DFT results

According to r2SCAN meta-GGA, interstitial Li in ceria (CeO2) (space group Fm-3m, no. 225) has a Bader charge of the Li atom in charge state +1 of 0.89 e.